Compound; Symmetry; System; Functional; Remark; Result
CaV2O6; C2/m; V on Ca's site; r2SCAN with HSE06 band edges; -; (0/-1) CTL below the CBM 0.67 eV
AgGeSbO5; C2/c, #15; vanadium replacing Sb; r2SCAN with HSE06 band edges; -; (0/-1) CTL below the CBM 0.30 eV
Ba3ZnNb2O9 (barium zinc niobium oxide); P-3m1, #164; vacant O site, Wyckoff position 6i (0.17, 0.83, 0.68); r2SCAN with HSE06 band edges; further charges may be stable; (+2/+1) CTL below the CBM 0.61 eV
Cu3N (cuprous nitride); Pm-3m, #221; Cd replacing Cu; r2SCAN with HSE06 band edges; further charges may be stable; (+1/-1) CTL below the CBM 0.03 eV
ThOSe (thorium oxide selenide); P4/nmm, #129; Th interstitial; r2SCAN with HSE06 band edges; further charges may be stable; (+3/+2) CTL below the CBM 0.19 eV
Ba2HfTiO6; P4mm, #99; Nb replacing Ti; r2SCAN with HSE06 band edges; further charges may be stable; (+1/0) CTL below the CBM 0.45 eV
SrTaF7; P21/m, #11; Ti replacing Ta; DD-RSH-CAM; -; (-1/-2) CTL below the CBM 2.07 eV
Ba2BiSbO6; C2/m; F on O's site, site 8j at 0.03 0.27 0.3; r2SCAN with HSE06 band edges; -; (+1/-1) CTL below the CBM 0.46 eV